HSE gives TaGaSrO₅ (space group C2/c, no. 15) a mean bond length at the Ta site for 6-fold coordination of 1.980 Å. r²SCAN gives WTa₂ZrC₄ (space group C2/m, no. 12) a mean bond length at the Ta site for 6-fold coordination of 2.228 Å. r²SCAN gives Mo₅Nb₂TaC₈ (space group Pm, no. 6) a mean bond length at the Ta site for 6-fold coordination of 2.242 Å and a mean bond length at the Mo site for 6-fold coordination of 2.212 Å. r²SCAN predicts that γ-TaNO has a mean bond length at the Ta site for 6-fold coordination of 2.060 Å.